Simulation summary

r²SCAN run on orthorhombic Ga₂Co (Fddd, no. 70), Ni atom occupying a Co lattice site (Ni_Co), 1 in 12 finished: energy of substitution = -0.47 eV
HSE06 run on rhombohedral Zn₂Zr₃Sc₂ (R3m, no. 160), Au atom occupying a Zn lattice site (Au_Zn) (next to 4 Sc, 3 Zn and 4 Zr), 1 in 8 finished: energy of substitution = -0.73 eV
r2SCAN+SOC run on tetragonal Sn₄Ag₃AuBa₂ (P4̄m2, no. 115), In atom occupying an Au lattice site (In_Au), 1 in 4 (remark: doubtful: it includes the strain energy of another functional's geometry) finished: energy of substitution = 0.10 eV
r2SCAN+D3(BJ) run on monoclinic Hf₂CsBr₉ (P2/c, no. 13), Se atom occupying a Br lattice site (Se_Br) (site 2 of 5), 1 in 36 (remark: doubtful: it includes the strain energy of another functional's geometry) finished: energy of substitution = 2.69 eV
SevenNet-0 (machine-learned potential) run on trigonal Zr₆NO (P3̄1c, no. 163), F atom occupying an O lattice site (F_O), 1 in 4 finished: energy of substitution = 1.80 eV
HSE06+D3(BJ) run on monoclinic MoMgF₆ (C2/m, no. 12), O atom occupying a F lattice site (O_F) (site 1 of 2), 1 in 24 (remark: doubtful: it includes the strain energy of another functional's geometry) finished: energy of substitution = 0.73 eV
HSE06 run on TeSe2, Ta substituting for Te in a sheet, 1 in 16 (remark: doubtful) finished: energy of substitution = -2.84 eV
optPBE-vdW run on tetragonal PdTa (P4/nmm, no. 129), In atom occupying a Pd lattice site (In_Pd), 1 in 16 finished: energy of substitution = 1.48 eV
r²SCAN run on monoclinic Cd₂Ba₂Sb₃ (C2/m, no. 12), In atom occupying a Cd lattice site (In_Cd) (site 1 of 2), 1 in 8 finished: energy of substitution = 0.44 eV
SevenNet-0 (machine-learned potential) run on orthorhombic Mo₄W₃Ta (Pmmm, no. 47), Re atom occupying a Mo lattice site (Re_Mo) (next to 8 W), 1 in 16 finished: energy of substitution = -0.24 eV
PET-MAD-S 1.6 (machine-learned potential) run on MgScGa6 (P4/mmm), Cd substituting for Ga (site 1 of 2), 1 in 24 finished: energy of substitution = 0.24 eV
PBEsol run on ilmenite-type SnZnO₃, Nb atom occupying a Zn lattice site (Nb_Zn), 1 in 8 finished: energy of substitution = -0.71 eV